{"formula": "NiRhF6", "sg": "R-3", "xc": "r2SCAN+U", "ΔE_f [eV per atom]": -2.0}
{"formula": "UPuCl6", "sg": "R-3", "xc": "r2SCAN+U", "ΔE_f [eV per atom]": -2.3}
{"formula": "ZrP2Se", "sg": "Pm", "xc": "r2SCAN+rVV10", "ΔE_f [eV per atom]": -0.9}
{"formula": "Ca2NiP2", "sg": "No. 12", "xc": "DFT-r2SCAN", "ΔE_f [eV per atom]": -1.1}
{"formula": "Al9FeLa", "sg": "No. 194", "xc": "DFT-r2SCAN", "ΔE_f [eV per atom]": -0.3}
{"formula": "As2La3Te", "sg": "No. 71", "xc": "r2SCAN+rVV10", "ΔE_f [eV per atom]": -1.9}
{"formula": "LuPdSn", "sg": "No. 189", "xc": "DFT-r2SCAN", "ΔE_f [eV per atom]": -0.9}
{"formula": "AlAuFe2", "sg": "No. 139", "xc": "DFT-r2SCAN", "ΔE_f [eV per atom]": -0.2}
{"formula": "Au2Pd", "sg": "No. 139", "xc": "DFT-r2SCAN", "ΔE_f [eV per atom]": -0.1}
{"formula": "Mg2AgAuAs2", "sg": "Pm", "xc": "DFT-r2SCAN", "ΔE_f [eV per atom]": -0.3}
{"formula": "Mn2MoNSn", "sg": "No. 123", "xc": "DFT-r2SCAN", "ΔE_f [eV per atom]": -0.2}
{"formula": "Ni4Zn9Zr11", "sg": "No. 65", "xc": "DFT-r2SCAN", "ΔE_f [eV per atom]": -0.4}